First-principles data

Formula & Space group & Case & Functional & Result \\
\hline
RbSrMg₄ & F4̄3m & using the BaSrMg₄ cell parameters & r2SCAN & nearest-neighbor distance averaged over all atoms 3.431 Å; ⟨d⟩ from the Rb site to its 16 NNs 3.873 Å \\
YScCTe & P-3m1 & on the lattice of YScCSe & PBEsol & nearest-neighbor distance averaged over all atoms 2.492 Å; ⟨d⟩ from the Te site to its 6 NNs 2.874 Å \\
ZnAu2Al & P4/mmm & on the lattice of MgAu2Al & r2SCAN & nearest-neighbor distance averaged over all atoms 2.780 Å; ⟨d⟩ from the Zn site to its 14 NNs 2.998 Å \\
Sc4PAsBi2 & P2/m & +1.8% shear strain between [010] and [001] & r2SCAN & nearest-neighbor distance averaged over all atoms 2.770 Å; min. P–1NN distance 2.699 Å; d_max from P to its first coordination shell 2.717 Å \\
Zr3Al3Si2C4 & P-3m1 & on the lattice of Ti3Al3Si2C4 & r2SCAN & nearest-neighbor distance averaged over all atoms 2.183 Å; Zr-site bond distance averaged over the first neighbor shell 2.201 Å \\
CsFeF₆ & R3̄m & using the CsOsF₆ cell parameters & HSE06 & nearest-neighbor distance averaged over all atoms 1.940 Å; ⟨d⟩ from the Fe site to its 6 NNs 1.744 Å \\
hexagonal close-packed ruthenium & - & under uniaxial strain of +3% in the [112̄0] direction, other dimensions fixed & r2SCAN & nearest-neighbor distance averaged over all atoms 2.649 Å; min. Ru–1NN distance 2.649 Å; d_max from Ru to its first coordination shell 2.782 Å \\
TlYS₂ & R3m & using the CsYS₂ cell parameters & HSE06 & nearest-neighbor distance averaged over all atoms 2.849 Å; ⟨d⟩ from the Tl site to its 6 NNs 3.496 Å \\